{"compound": "pristine W(100)", "system": "one impact of a neutral 25 eV He atom, perpendicular impact on a slab at 0 K, lateral offsets of 0.70 Å from an uppermost W and 1.64 Å from W lying 1.5 Å below the top, depth positive below the highest host atom", "method": "r2SCAN molecular dynamics", "remark": "one trajectory, not a mean", "projectile kinetic energy E_k at time 10.8 fs [eV]": 20.36, "projectile kinetic energy E_k at time 12.8 fs [eV]": 21.50, "projectile kinetic energy E_k at time 19 fs [eV]": 21.54, "projectile kinetic energy E_k at time 25 fs [eV]": 22.19, "projectile kinetic energy E_k at time 31.1 fs [eV]": 23.48, "projectile kinetic energy E_k at time 36.9 fs [eV]": 23.88}
{"compound": "pristine Pt(111)", "system": "one impact of a neutral 14.3 eV Xe atom, approach at 45° from perpendicular, extrapolated incoming path passing two first-layer Pt atoms at 1.84 and 1.91 Å, target temperature 0 K, depth increasing inward from the highest host atom", "method": "r2SCAN molecular dynamics", "remark": "one trajectory, not a mean", "projectile kinetic energy E_k at time 1.3 fs [eV]": 14.36, "projectile kinetic energy E_k at time 16.5 fs [eV]": 14.40, "projectile kinetic energy E_k at time 30.6 fs [eV]": 14.41, "projectile kinetic energy E_k at time 44.8 fs [eV]": 14.28, "projectile kinetic energy E_k at time 59 fs [eV]": 13.78, "projectile kinetic energy E_k at time 73.8 fs [eV]": 11.88}
{"compound": "rearranged form of amorphous SiO2 with F", "system": "one impact of a neutral 35 eV Ar atom, incident along the normal, aimed at a point 0.1 Å from the middle of the widest gap between the top atoms, on a line that passes 1.84 Å from F 0.5 Å below the top and 1.56 Å from O 1.2 Å below the top, slab at 0 K, depths below the host's highest atom, negative above it", "method": "r2SCAN molecular dynamics", "remark": "the total energy wasn't well conserved; one trajectory, not a mean; a learned potential made the glass", "projectile kinetic energy E_k at time 1 fs [eV]": 35.02, "projectile kinetic energy E_k at time 6 fs [eV]": 34.92, "projectile kinetic energy E_k at time 11 fs [eV]": 34.16, "projectile kinetic energy E_k at time 16.1 fs [eV]": 31.40, "projectile kinetic energy E_k at time 21.6 fs [eV]": 27.39, "projectile kinetic energy E_k at time 27.3 fs [eV]": 26.48}
{"compound": "dimerized Si(100) (2×1) with a single F chemisorbed on every dimer atom", "system": "one impact of a neutral 25 eV Ar atom, incident along the normal, aimed at a point 0.1 Å from the highest atom, which is F, on a line that passes 0.11 Å from F 1.5 Å above the top and 0.60 Å from Si at the top, slab at 0 K, depths below the host's highest atom, negative above it", "method": "r2SCAN molecular dynamics", "remark": "one trajectory, not a mean", "projectile kinetic energy E_k at time 88.1 fs [eV]": 0.33, "projectile kinetic energy E_k at time 129.5 fs [eV]": 0.18, "projectile kinetic energy E_k at time 213.5 fs [eV]": 0.20, "projectile kinetic energy E_k at time 294.3 fs [eV]": 0.58, "projectile kinetic energy E_k at time 387.3 fs [eV]": 1.15, "projectile kinetic energy E_k at time 441.3 fs [eV]": 1.19}